First-principles data

* Sn2Ni2Ag7Sb (space group P-3m1), at a pressure of 12 GPa: SCAN calculated band-gap energy 0.0 eV
* Zn3Hg2Se4Te (space group R3m): DFT-PBEsol E_f -0.4 eV per atom
* SnNi2Co (space group P4/mmm): DFT (LDA) D(E) averaged from about 0.2 eV below to about 0.2 eV above E_F 1.173 states/eV per atom, ⟨v_F⟩ 1.627 10⁵ m/s, electron spin polarization in an energy window around E_F -52.37 %, largest local magnetic moment (spin contribution) 0.675 μ_B
* Hg3SnS4 (space group Pm-3m): DFT-PBEsol volume 21 A^3/atom